{"compound": "As dangling-bond defect (two As–Ga back bonds, one As–In) after H addition, in the interfacial region of Al2O3 on In0.5Ga0.5As(110)", "system": "0.6 Å into In0.5Ga0.5As from interface 1 (top (110) face of In0.5Ga0.5As, in contact with Al2O3)", "method": "TASK", "remark": "one site in one model; one charge is only metastable; a lower structure may be missing; includes a wider rearrangement of the stack; the carrier is trapped on other atoms nearby; the same calculation in HSE06 missed its lab check", "(+2/+1) charge transition level above the VBM of In0.5Ga0.5As [eV]": -0.25}